hcp rhenium, under biaxial strain of +1.2% in the (0001) plane by DFT (r2SCAN) (remark: doubtful) => mean carrier speed at the Fermi energy 4.839 10⁵ m/s
β-cobalt monoaluminide, +2% [001] uniaxial strain, lateral dimensions fixed by DFT (LDA) (remark: doubtful) => mean carrier speed at the Fermi energy 2.904 10⁵ m/s